formula & symmetry & system & functional & remark & result \\
\hline
NbSiSb & P4/nmm & (100) surface plane, 5.4 Å thick film & MACE-MPA-0 (machine-learned potential) & - & specific surface energy 1.42 J m-2 \\
MoCo3Al2 & P4/mmm & - & PBEsol & without LO-TO splitting & highest Γ-point phonon frequency 388 1/cm \\
CrMnAl2 & P4mm & (110) surface, 4.1 Å film & optB86b-vdW & - & work function Φ 4.65 eV \\
LaVO4 & P2_1/c & indium dopant on a vanadium site (In(V)), dopant: In, 25% & PBEsol & doubtful: two programs disagree under PBEsol & total spin moment ms of the cell 2 Bohr magnetons; maximum site-projected spin moment 0.773 Bohr magnetons \\
Hf2Zr2Al3 & Cmmm & neutral hafnium antisite on the aluminum site (HfAl) (site 1 of 2), periodic cell with 28 atoms & vdW-DF3-opt1 & - & density of states within about 0.4 eV of the Fermi energy 0.750 states/eV per atom \\
Rh3Sn & I4/mmm & (100) surface plane, 5.9 Å thick film & SCAN+rVV10 & - & density of states within about 0.2 eV of the Fermi energy 0.950 states/eV per atom \\
Ba2SrSn2Sb4 & C2/m & (010) surface, 5.3 Å film & r²SCAN+rVV10 & - & specific surface energy 0.52 J m-2 \\
In2Ga3PAs4 & Imm2 & (010) surface, 10.2 Å film & HSE06 & - & EA 4.18 eV \\
CuIrS2 & C2/m & (001) surface plane, 12.2 Å thick film & PBEsol & - & EA 4.73 eV \\
Pt2Co4NiIr3Al10 & Cm & - & MACE-MPA-0 (machine-learned potential) & - & V/N 13.0 Å^3/atom \\
Cu9SbAs2S12 & I-42m & - & r2SCAN & - & density of states within about 0.4 eV of the Fermi energy 0.205 states/eV per atom \\
NiF3 & R-3 & (11-20) surface plane, 7.2 Å thick film & HSE06 & - & EA 8.39 eV \\
TiPd4Al3 & R-3m & Sn substituting for Al (site 1 of 2), 1 in 12 & HSE06 & - & substitutional energy 1.25 eV \\
ScHfIr2 & I4/mmm & - & r2SCAN & - & V/N 17.0 Å^3/atom \\
Pd5Ag2Bi & C2/m & neutral silver antisite on the palladium site (AgPd) (next to 4 Ag, 2 Bi and 6 Pd), periodic cell with 32 atoms & TM & - & density of states within about 0.4 eV of the Fermi energy 0.446 states/eV per atom \\
Au3Ag2In2 & C2/m & - & r2SCAN & - & density of states within about 0.2 eV of the Fermi energy 0.259 states/eV per atom \\